Computed values

neon–aluminum neutral-atom pair in isolation, lowest electronic state found, interaction energy divided by the bare nuclear Coulomb repulsion / scalar-relativistic r2SCAN (remark: not checked against measurements) / screening function at r = 2.6 Å: 0.000157 / screening function at r = 2.8 Å: 7.57e-05 / screening function at r = 3 Å: 2.9e-05
amorphous-phase InGaZnO4, Ga atom (with a share of the trapped electrons; neighbours O at 1.84, 1.88 and 1.98 Å; nearest metal In at 2.65 Å; 2.17 Å from the defect) at an O vacancy holding one H (charge -1; as H on metal; the missing O was bonded to 3 In and 1 Ga; nearest metals Ga at 2.0 Å, Ga at 2.2 Å, In at 2.3 Å, In at 2.3 Å and In at 2.9 Å) / LAK ΔSCF on r2SCAN geometries (remark: not checked against measurements; a learned potential made the glass; metals trap two of the electrons, and in HSE06 such forms are almost never as stable as charge +1; includes a lasting rearrangement of the glass; without the cell's charged background, about 0.2 eV higher per unit of positive charge) / ΔEB(Ga 2p) with respect to the pristine-film Ga average: -0.04 eV